Simulation summary

compound  case  theory  remark  harm. freq. [cm-1]  harmonic wavenumber after deuteration (H → D) [cm-1]
(101)-oriented alpha-cristobalite SiO2 with 4.9 Q3 Si-OH surface sites per nm²  band of the O-H stretch of weakly hydrogen-bonded OH bonded to Si (the lower in wavenumber of 2 such; one mode per cell) at the reacting site before the step Ga-O-H* + HfCl4 → Ga-O-HfCl3* + HCl (earlier: GaMe3 binds at O-H and loses Me as CH4, then H2O replaces the grafted group's Me with OH, releasing CH4 (twice)), cell area 1.6 nm²  r2SCAN+rVV10  such values missed their lab check in r2SCAN+rVV10  3724  2713